Computed values

r2SCAN-D4//rev-vdW-DF2 predicts that solid Ni(C4H10O2PS2)2 (C4H10O2PS2 has SMILES CCOP(=S)([S-])OCC) (molecular solid, space group: P21/c, formula units per primitive cell: 2) (remark: the same calculation in rev-vdW-DF2 missed its lab check on differences between like compounds) has a static sublimation energy (no vibrations) of 148.1 kJ/mol, a sublimation enthalpy at 298 K of 144.7 kJ/mol and a D4 dispersion part of the static sublimation energy of 92.8 kJ/mol.
rev-vdW-DF2 predicts that solid Ti(C14H19)Cl3 (C14H19 has SMILES CC1=C(C)C(C)c2c1c(C)[c-](C)c2C) (molecular crystal, space group P212121, 4 formula units per primitive cell) (remark: this method missed its lab check on differences between like compounds; this functional's sublimation energies depend on the pseudopotentials) has a static sublimation energy (no vibrations) of 125.0 kJ/mol, a sublimation enthalpy at 298 K (estimated as the static energy minus 2RT) of 120.1 kJ/mol, an energy to separate the crystal into unrelaxed molecules of 128.7 kJ/mol and an energy change of a free molecule on relaxing from its shape in the crystal of -3.6 kJ/mol.
r2SCAN+rVV10//rev-vdW-DF2 predicts that solid Ti(mmp)2(OtBu)2 (molecular crystal, space group P212121, 4 formula units per primitive cell, hypothetical packing copied from the Hf analogue, an ordered model of a disordered crystal) (remark: the same calculation in rev-vdW-DF2 missed its lab check on differences between like compounds) has a static sublimation energy (no vibrations) of 125.5 kJ/mol and a sublimation enthalpy at 298 K (estimated as the static energy minus 2RT) of 120.5 kJ/mol.
r2SCAN-D4//rev-vdW-DF2 gives the sublimation 1/4 Zn4(dmae)4(Et)4(s) → ZnC6H15NO(g) (molecular crystal, SG P21/c, 4 f.u./primitive cell, disordered structure treated as ordered) (remark: the same calculation in rev-vdW-DF2 missed its lab check on differences between like compounds) a static sublimation energy (no vibrations) of 139.0 kJ/mol and a sublimation enthalpy at 298 K (estimated as the static energy minus 2RT) of 134.0 kJ/mol.
rev-vdW-DF2 gives solid Zn(tmeda)(OAc)2 (molecular solid, space group: C2/c, formula units per primitive cell: 2) (remark: this method missed its lab check on differences between like compounds; the molecule's bonding changes as it leaves the crystal; this functional's sublimation energies depend on the pseudopotentials) a static sublimation energy (no vibrations) of 139.4 kJ/mol, a sublimation enthalpy at 298 K (estimated as the static energy minus 2RT) of 134.5 kJ/mol, an energy to separate the crystal into unrelaxed molecules of 153.5 kJ/mol and an energy change of a free molecule on relaxing from its shape in the crystal of -14.1 kJ/mol.
r2SCAN-D4//rev-vdW-DF2 predicts that solid Zn(C9H16NO2)2 (C9H16NO2 has SMILES CCOC([O-])=CC(C)=NC(C)C) (molecular crystal, space group P21/c, 4 formula units per primitive cell) (remark: the same calculation in rev-vdW-DF2 missed its lab check on differences between like compounds) has a static sublimation energy (no vibrations) of 128.5 kJ/mol, a sublimation enthalpy at 298 K (estimated as the static energy minus 2RT) of 123.5 kJ/mol and a D4 dispersion part of the static sublimation energy of 82.6 kJ/mol.
PBE0-D4//rev-vdW-DF2 predicts that the sublimation 1/2 Zn2(C7H14NS2)4(s) → ZnC14H28N2S4(g) (C7H14NS2 has SMILES CCCCCCNC(=S)[S-]) (molecular crystal, space group P-1, Z = 1 in the primitive cell) (remark: the same calculation in rev-vdW-DF2 missed its lab check on differences between like compounds) has a static sublimation energy (no vibrations) of 204.4 kJ/mol and a sublimation enthalpy at 298 K (estimated as the static energy minus 2RT) of 199.5 kJ/mol.
rev-vdW-DF2 gives solid Ru(C5H7O3)3 (C5H7O3 has SMILES COC(=O)C=C(C)[O-]) (molecular crystal, SG P-1, 2 f.u./primitive cell, hypothetical packing modeled on the Al analog) (remark: this method missed its lab check on differences between like compounds; this functional's sublimation energies depend on the pseudopotentials) a static sublimation energy (no vibrations) of 145.4 kJ/mol, a sublimation enthalpy at 298 K (estimated as the static energy minus 2RT) of 140.5 kJ/mol, an energy to separate the crystal into unrelaxed molecules of 152.5 kJ/mol and an energy change of a free molecule on relaxing from its shape in the crystal of -7.1 kJ/mol.
PBE0-D4//rev-vdW-DF2 predicts that the sublimation 1/2 In2(C2H7N2)2(Me)4(s) → InC4H13N2(g) (C2H7N2 has SMILES CN(C)[NH-]) (molecular crystal, P-1, Z = 1 per primitive cell, hypothetical packing taken from the Ga analogue) (remark: the same calculation in rev-vdW-DF2 missed its lab check on differences between like compounds; the real compound may be bridged, and far less volatile) has a static sublimation energy (no vibrations) of 146.9 kJ/mol and a sublimation enthalpy at 298 K of 139.1 kJ/mol.
r2SCAN-D4//rev-vdW-DF2 predicts that solid Mo(C8H10)(CO)3 (C8H10 has SMILES Cc1cccc(C)c1) (molecular crystal, SG P21/m, 2 f.u./primitive cell, hypothetical packing modeled on the Cr analog) (remark: the same calculation in rev-vdW-DF2 missed its lab check on differences between like compounds) has a static sublimation energy (no vibrations) of 105.3 kJ/mol, a sublimation enthalpy at 298 K of 99.3 kJ/mol and a D4 dispersion part of the static sublimation energy of 52.8 kJ/mol.
r2SCAN+rVV10//rev-vdW-DF2 gives solid Lu(C2H12B2N)3(thf) (C2H12B2N has SMILES [BH3-][N+]([BH3-])(C)C) (molecular solid, space group: P21/c, formula units per primitive cell: 4) (remark: the same calculation in rev-vdW-DF2 missed its lab check on differences between like compounds) a static sublimation energy (no vibrations) of 154.1 kJ/mol and a sublimation enthalpy at 298 K (estimated as the static energy minus 2RT) of 149.1 kJ/mol.
r2SCAN+rVV10//rev-vdW-DF2 predicts that solid Ir(C15H26P)(CO) (C15H26P has SMILES CCP(CC)CC[c-]1c(C)c(C)c(C)c1C) (molecular solid, space group: P21/c, formula units per primitive cell: 4) (remark: the same calculation in rev-vdW-DF2 missed its lab check on differences between like compounds) has a static sublimation energy (no vibrations) of 140.0 kJ/mol and a sublimation enthalpy at 298 K (estimated as the static energy minus 2RT) of 135.0 kJ/mol.